| Formula | Functional | Remark | Harmonic free energy of adsorption at 10 Pa (200 °C) [eV] | Harmonic free energy of adsorption at 10 Pa (300 °C) [eV] | Harmonic free energy of adsorption at 10 Pa (400 °C) [eV] |
|---|---|---|---|---|---|
| cyclo-CH(CH2CH3)CH2CH2CH2CH2 adsorbed on Rh(211) | r²SCAN+rVV10//rev-vdW-DF2 | the same calculation in rev-vdW-DF2 missed its lab check on binding energies; the slab's lower magnetic state isn't used | -0.02 | 0.24 | 0.50 |